Cd2Hg3SSeTe3 in Cm by HSE06 (remark: doubtful: it includes the strain energy of another functional's geometry) → alloy formation enthalpy from the Cm parent compounds Cd$_{5}$SSeTe$_{3}$ and Hg$_{5}$SSeTe$_{3}$ -3.267 meV per atom
CdHg4SSeTe3 in Cm by HSE06 (remark: doubtful: it includes the strain energy of another functional's geometry) → alloy formation enthalpy from the Cm parent compounds Cd$_{5}$SSeTe$_{3}$ and Hg$_{5}$SSeTe$_{3}$ -10.28 meV per atom